DFT results

compound; case; functional; remark; quadrupole coupling C_Q of ²H [MHz]; field-gradient asymmetry η
a-InGaZnO4 at a low density of 4.75 g/cm³; "H atom (neighbours Ga at 1.61 Å (which has 3 O), Zn at 1.74 Å (3 O); nearest O at 2.71 and 2.78 Å) at an O vacancy holding one H (charge -1; as H on metal; the missing O was bonded to 2 Ga and 1 Zn; nearest metals Zn at 1.7 Å, Ga at 1.7 Å, Ga at 2.9 Å, Ga at 3.5 Å and In at 3.8 Å)"; r²SCAN; "such values missed their lab check, which had only other elements; a learned potential made the glass; metals trap two of the electrons, and in HSE06 such forms are almost never as stable as charge +1"; 0.080; 0.24